First-principles data

Calculations on a pair made of H at an interstitial site and H at an interstitial site in A-lanthanum oxide (charge state 0) with DFT (r2SCAN) (remark: such values missed their lab check, which had only other elements) yield an initial-state La 3d binding-energy shift from the perfect crystal (mean over 6 atoms 2.8 Å from the defect's centre) of 0.08 eV and an initial-state La 3d binding-energy shift from the perfect crystal (mean over 2 atoms 4.8 Å from the defect's centre) of -0.07 eV.